LDA predicts that F$_2$OSn$_2$ [No. 12] ((001) plane strained biaxially by -0.5%) has a strain-induced change in total energy of 0.074 meV atom⁻¹ and a mean biaxial stress (tension positive) of -0.293 GPa.
Stillinger-Weber (force field) predicts that CdS$_2$Zn [No. 115] ((001) plane strained biaxially by -3%) has a strain-induced change in total energy of 15.74 meV atom⁻¹ and a mean biaxial stress (tension positive) of -3.695 GPa.
PET-OMat-S (machine-learned potential) gives O$_3$Sc$_2$ [No. 12] (-1.2% uniaxial deformation along [001]) a strain-induced change in total energy of 1.077 meV atom⁻¹ and a uniaxial tensile stress (negative in compression) of -2.359 GPa.
LDA gives AlGaInO$_6$Sc [No. 146] (+0.75% uniaxial deformation along [0001]) a strain-induced change in total energy of 0.416 meV atom⁻¹ and a uniaxial tensile stress (negative in compression) of 1.813 GPa.
MACE-MPA-0 (machine-learned potential) gives In$_3$N$_2$P [No. 8] (+3.6% [001]/[010] shear strain) a strain-induced change in total energy of 2.149 meV atom⁻¹ and a τ of 1.019 GPa.
PBE predicts that Ga$_2$InPSb$_2$ [No. 44] (+1.6% uniaxial deformation along [100]) has a strain-induced change in total energy of 1.653 meV atom⁻¹ and a uniaxial tensile stress (negative in compression) of 1.138 GPa.
LDA predicts that CoSiV [No. 216] ((001) plane strained biaxially by +1%) has a strain-induced change in total energy of 3.032 meV atom⁻¹ and a mean biaxial stress (tension positive) of 3.855 GPa.
PBEsol predicts that O$_4$TiZr [No. 31] (under biaxial strain of +2% in the (001) plane, other dimensions fixed) has a strain-induced change in total energy of 11.38 meV atom⁻¹ and a mean biaxial stress (tension positive) of 4.962 GPa.
r²SCAN+D3(BJ) gives trigonal Te [No. 152] ((0001) plane strained biaxially by +2%) a strain-induced change in total energy of 1.769 meV atom⁻¹ and a mean biaxial stress (tension positive) of 0.436 GPa.
GFN1-xTB (tight binding) gives N$_8$PbSi$_5$ [No. 166] ((0001) plane strained biaxially by +4.5%) a strain-induced change in total energy of 51.89 meV atom⁻¹ and a mean biaxial stress (tension positive) of 17.66 GPa.
rigid-ion Morse (force field) gives BaO$_6$SrTi$_2$ [No. 44] ((001) plane strained biaxially by +0.75%) (remark: doubtful) a strain-induced change in total energy of 1.510 meV atom⁻¹ and a mean biaxial stress (tension positive) of 2.546 GPa.
MACE-MPA-0 (machine-learned potential) gives zinc-blende AlAs [F-43m] (-2% biaxial strain in the (001) plane) a strain-induced change in total energy of 5.830 meV atom⁻¹ and a mean biaxial stress (tension positive) of -1.998 GPa.
PET-OMat-S (machine-learned potential) gives O$_2$Ti [No. 180] ((10$\bar{1}$0) plane strained biaxially by +2%) a strain-induced change in total energy of 4.194 meV atom⁻¹ and a mean biaxial stress (tension positive) of 1.734 GPa.
PBE+D3(BJ) predicts that 2H-Se$_2$W [No. 194] (uniaxial [0001] strain of -4.5%, laterally clamped) has a strain-induced change in total energy of 11.66 meV atom⁻¹ and a uniaxial tensile stress (negative in compression) of -4.664 GPa.
RPBE gives C$_3$Si [No. 115] (under biaxial strain of +2% in the (001) plane, other dimensions fixed) a strain-induced change in total energy of 12.07 meV atom⁻¹ and a mean biaxial stress (tension positive) of 11.47 GPa.
CHGNet 0.3.0 (machine-learned potential) gives HfN$_2$W [No. 187] (uniaxial [0001] strain of +2.4%, laterally clamped) a strain-induced change in total energy of 9.466 meV atom⁻¹ and a uniaxial tensile stress (negative in compression) of 10.99 GPa.